DFT results

Compound & Symmetry & Case & Functional & Elastic strain energy [meV atom⁻¹] & Average in-plane stress (σxx + σyy)/2 (tensile > 0) [GPa] \\
\hline
MgSiO3 & Cm & -1.5% biaxial strain in the (100) plane & rigid-ion Morse (force field) & 2.556 & -2.743 \\